Simulation summary

1. film of dysprosium dihydride (111) on indium antimonide (110): r2SCAN+rVV10 shortest nearest-neighbor distance across the interface 2.87 Å, interface dipole Δ -1.33 eV
2. film of silver metasilicate (011) on cubic carbon(110): r2SCAN+rVV10 shortest nearest-neighbor distance across the interface 1.43 Å
3. film of platinum monogermanide (101) on copper(I) chloride (110): r2SCAN+rVV10 shortest nearest-neighbor distance across the interface 2.47 Å, interface dipole Δ 0.154 eV
4. Pnma Ru2Si(001) on P21/c La2Si2O7(011): r2SCAN+rVV10 shortest nearest-neighbor distance across the interface 1.84 Å, interface dipole Δ 3.15 eV